Computed values

| Formula | Case | Theory | Remark | log10 of the relative uptake rate on Mo(110) versus Si₂N₂O at 250 °C | log10 of the relative uptake rate on Mo(110) versus Si₂N₂O at 400 °C | log10 of the relative uptake rate on Mo(110) versus Si₂N₂O at 550 °C |
|---|---|---|---|---|---|---|
| bare Mo(110) versus amorphous Si2N2O with 1.7 NH2, 3.4 OH and 3.4 NH per nm² | initial uptake of MoF6 with no inhibitor, precursor at 10 Pa | transition-state theory on r²SCAN+rVV10 (no better than guessing on published processes) | this method missed its lab check on sticking probabilities; first steps on ideal surfaces, not a film's selectivity; one patch of a glass that a learned potential made; the slab has a lower form; this approach missed its lab check on selectivity; uptake on Mo(110) may be too high | 0.6 | 1.5 | 2.2 |